First-principles data

Crystal & Space group & System & Theory & Result \\
\hline
Li5La5Si4N12 & P-4b2 & - & DFT (r2SCAN) & energy above hull 0.0 meV/atom; cohesive energy 5.38 eV/atom; density 4.92 g/cm³ \\
Ge$_{2}$ON$_{2}$ & Cc, #9 & - & DFT (r2SCAN) & energy above hull 73 meV/atom; cohesive energy 4.62 eV/atom; density 4.80 g/cm³ \\
Heusler Ru$_{2}$CrSn & - & - & DFT (r2SCAN) & states at the Fermi level 0.039 per eV per atom \\
Rb4BaU3O12 & Im-3m & - & DFT (r2SCAN) & energy above hull 20 meV/atom; cohesive energy 5.78 eV/atom; density 6.56 g/cm³; formation energy with spin-orbit coupling -3.034 eV/atom \\
Ba$_{4}$CuInS$_{6}$ & P2$_{1}$/c, #14 & - & r2SCAN+rVV10 shifted to the HSE06 gap & computed onset above band gap 0.35 eV; onset of direct absorption at 10 per μm 3.49 eV; direct absorption at 589 nm 0.00 per μm; efficiency of an ideal solar cell 0.5 μm thick by direct absorption 7.0 % \\
MnAlO(PO$_{4}$) & P2$_{1}$/c, #14 & - & r2SCAN+U & gap slope with pressure -23.2 meV/GPa; computed gap slope with log volume 1.78 eV; computed least direct gap slope with log volume 1.78 eV; log moment slope with log volume 0.06; hydrostatic bulk modulus 76.5 GPa \\
MnCoGa$_{2}$ & P4/mmm, #123 & - & DFT (r2SCAN) & quadrupole coupling size (Co) 81.3 MHz; highest NQR line (Co) 17.4 MHz; field gradient Vzz (Ga) -3.41 ×10²¹ V/m²; field gradient's asymmetry (Ga) 0.02; quadrupole coupling size (Ga) 14.1 MHz; highest NQR line (Ga) 7.05 MHz \\
CaRhZn$_{2}$Ga & Imm2, #44 & - & DFT (r2SCAN) & electrons per atom (filled shells, Ga 4p) 3.0; band centre from the Fermi level (filled shells, Ga 4p) -2.65 eV \\
Er3Os4Ge13 & Pm-3n & 189Os Mössbauer spectrum & DFT (r2SCAN) & isomer shift against a source of ¹⁸⁹Ir (Os) 0.32 mm/s \\
Sr$_{4}$PS$_{2}$Cl & I4/mmm, #139 & - & r2SCAN+rVV10 & mean electron mass 0.41 m_e \\
BaCoO$_{2}$ & P3$_{1}$21, #152 & - & r2SCAN+U shifted to the HSE06 gap & onset of direct absorption at 1 per μm 3.49 eV; computed onset above band gap 0.73 eV; onset of direct absorption at 10 per μm 3.94 eV; direct absorption at 589 nm 0.00 per μm; efficiency of an ideal solar cell 0.5 μm thick by direct absorption 1.8 % \\
Na$_{3}$Tl$_{3}$PbCl$_{8}$ & R-3m, #166 & - & r2SCAN+rVV10 & mean electron mass 0.60 m_e \\